- Rh5NiS8 (F-43m): r2SCAN Ni 3d electron count per atom (filled states) 8.7, mean energy of the filled nickel 3d states measured from the Fermi level -1.85 eV, Rh 4d electron count per atom (filled states) 7.9, mean energy of the filled rhodium 4d states measured from the Fermi level -3.06 eV, S 3p electron count per atom (filled states) 4.4, mean energy of the filled sulfur 3p states measured from the Fermi level -4.55 eV
- C10H8Br2CdCl2N2 (P21/c): r²SCAN+rVV10 C 2p electron count per atom (filled states) 2.8, carbon 2p band centre (filled states only, valence band top at zero) -5.22 eV, Br 4p electron count per atom (filled states) 5.7, bromine 4p band centre (filled states only, valence band top at zero) -1.17 eV, Cl 3p electron count per atom (filled states) 5.0, chlorine 3p band centre (filled states only, valence band top at zero) -3.24 eV
- Rh7Ca4P6 (Im-3m): r2SCAN Rh 4d electron count per atom (filled states) 8.4, mean energy of the filled rhodium 4d states measured from the Fermi level -2.88 eV, P 3p electron count per atom (filled states) 3.8, mean energy of the filled phosphorus 3p states measured from the Fermi level -4.16 eV
- Ti2NiS4 (Fd-3m): r2SCAN Ni 3d electron count per atom (filled states) 8.8, mean energy of the filled nickel 3d states measured from the Fermi level -1.38 eV, Ti 3d electron count per atom (filled states) 2.7, mean energy of the filled titanium 3d states measured from the Fermi level -3.14 eV, S 3p electron count per atom (filled states) 4.6, mean energy of the filled sulfur 3p states measured from the Fermi level -4.14 eV
- Zn5CuPt4 (P4/mmm): r2SCAN Pt 5d electron count per atom (filled states) 9.3, mean energy of the filled platinum 5d states measured from the Fermi level -3.47 eV, Cu 3d electron count per atom (filled states) 9.8, mean energy of the filled copper 3d states measured from the Fermi level -3.45 eV, Zn 3d electron count per atom (filled states) 10, mean energy of the filled zinc 3d states measured from the Fermi level -7.54 eV
- Ga3Rh4La2Ge (P-4m2): r2SCAN Ge 4p electron count per atom (filled states) 2.6, mean energy of the filled germanium 4p states measured from the Fermi level -3.31 eV
- C8H4O6U (C2/c): r²SCAN+rVV10 U 6d electron count per atom (filled states) 1.7, uranium 6d band centre (filled states only, valence band top at zero) -3.87 eV, U 5f electron count per atom (filled states) 2.6, uranium 5f band centre (filled states only, valence band top at zero) -1.98 eV, H 1s electron count per atom (filled states) 0.7, hydrogen 1s band centre (filled states only, valence band top at zero) -5.13 eV
- PdRh4La2Ge3 (P-4m2): r2SCAN Pd 4d electron count per atom (filled states) 9.3, mean energy of the filled palladium 4d states measured from the Fermi level -3.02 eV, Ge 4s electron count per atom (filled states) 1.4, mean energy of the filled germanium 4s states measured from the Fermi level -9.21 eV, Ge 4p electron count per atom (filled states) 2.7, mean energy of the filled germanium 4p states measured from the Fermi level -3.53 eV
- TiBa3As4 (Pnma): r²SCAN+rVV10 As 4p electron count per atom (filled states) 4.3, arsenic 4p band centre (filled states only, valence band top at zero) -1.60 eV
- ZnPd4Ni (P4/mmm): r2SCAN Ni 3d electron count per atom (filled states) 8.7, mean energy of the filled nickel 3d states measured from the Fermi level -2.17 eV, Pd 4d electron count per atom (filled states) 9.4, mean energy of the filled palladium 4d states measured from the Fermi level -2.74 eV, Zn 3d electron count per atom (filled states) 10, mean energy of the filled zinc 3d states measured from the Fermi level -7.20 eV
- Ir4NiY2Ge3 (P-4m2): r2SCAN Y 4d electron count per atom (filled states) 2.0, mean energy of the filled yttrium 4d states measured from the Fermi level -2.91 eV, Ni 3d electron count per atom (filled states) 8.8, mean energy of the filled nickel 3d states measured from the Fermi level -1.90 eV, Ir 5d electron count per atom (filled states) 8.1, mean energy of the filled iridium 5d states measured from the Fermi level -3.16 eV
- InMgSc3 (Cmcm): r2SCAN Sc 3d electron count per atom (filled states) 1.9, mean energy of the filled scandium 3d states measured from the Fermi level -1.11 eV, In 5s electron count per atom (filled states) 1.3, mean energy of the filled indium 5s states measured from the Fermi level -5.89 eV, In 5p electron count per atom (filled states) 3.1, mean energy of the filled indium 5p states measured from the Fermi level -2.09 eV